Simulation summary

Q: What does rev-vdW-DF2 give for the band of the Si-N stretch of NH2 bonded to Si (mixed with the motion of the slab's own bonds; one mode per cell) at the reacting site before the step Mo(CO)6 → Mo(CO)5* + CO on β-Si₃N₄(0001) with 6.0 NH₂/nm² and 6.0 NH/nm² (simulation cell of 1.5 nm²)?
A: The average bond length for the stretching mode is 1.741 Å.

Task: estimate the LAK on r2SCAN geometries result for an O atom (bonded to 2 In and 1 Zn; to 2 In and 2 Zn without the defect; 2.31 Å from the defect) at an O vacancy (charge +2; the missing O was bonded to 2 In and 1 Ga; nearest metals In at 2.1 Å, In at 2.3 Å, Ga at 2.7 Å, Ga at 3.3 Å and Ga at 3.9 Å) in low-density non-crystalline InGaZnO₄ (mass density 4.75 g/cm³) (remark: such values missed their lab check; a learned potential made the glass).
Answer: ¹⁷O NMR quadrupolar coupling parameter C_Q 3.65 MHz